Compound  Case  Functional  Remark  Result
In-Ga-O in the amorphous phase (In:Ga at. ratio 1:5)  Ga atom (bonded to 4 O; 3.10 Å from the defect) at an O vacancy holding one H (charge -1; as H on metal; the missing O was bonded to 3 Ga; nearest metals Ga at 1.6 Å, In at 1.8 Å, Ga at 2.1 Å, Ga at 3.1 Å and Ga at 3.4 Å)  r²SCAN  such values missed their lab check; a learned potential made the glass; metals trap two of the electrons, and in HSE06 such forms are almost never as stable as charge +1; the sign means little, as η is near 1  quadrupole coupling C_Q of ⁷¹Ga 22.8 MHz; field-gradient asymmetry η 0.96
amorphous InGaZnO4 of low density (5.24 g/cm³)  Ga atom (bonded to 4 O at 1.79 to 1.89 Å), defect-free, quenched sample 4  LAK on r2SCAN geometries  such values missed their lab check; a learned potential made the glass  quadrupole coupling C_Q of ⁷¹Ga 15.6 MHz
amorphous Ga-Zn oxide (Ga:Zn = 5:1)  Ga atom (bonded to 4 O at 1.79 to 1.89 Å) (the higher in coupling of 2 such), defect-free, quenched sample 2  r2SCAN with semicore states  such values missed their lab check; a learned potential made the glass  quadrupole coupling C_Q of ⁷¹Ga 21.2 MHz
am-Ga₂O₃  Ga atom (bonded to 5 O; 3.51 Å from the defect) at interstitial H (charge -1; as H on metal; nearest metals Ga at 1.6 Å, Ga at 2.1 Å, Ga at 2.8 Å, Ga at 2.8 Å and Ga at 3.5 Å)  HSE06 on r2SCAN geometries  such values missed their lab check; a learned potential made the glass; usually not the lowest form at this charge  quadrupole coupling C_Q of ⁷¹Ga 7.3 MHz